Calculated properties

compound & system & method & remark & k_B T² d ln k_des/dT for molecular desorption at 250 °C [eV] & decadic logarithm of the molecular desorption rate constant in s⁻¹ at 150 °C & decadic logarithm of the molecular desorption rate constant in s⁻¹ at 250 °C & decadic logarithm of the molecular desorption rate constant in s⁻¹ at 350 °C & decadic logarithm of the molecular desorption rate constant in s⁻¹ at 450 °C \\
\hline
amorphous SiO₂ with 4.1 OH per 100 Å² of surface & bis(cyclopentadienyl)ruthenium adsorbed, supercell area of 1.45 nm² & transition-state theory on optB88-vdW//r2SCAN+rVV10 & not checked against measurements; one patch of a glass that a learned potential made; the slab has a lower form & 1.03 & 4.3 & 6.7 & 8.3 & 9.4 \\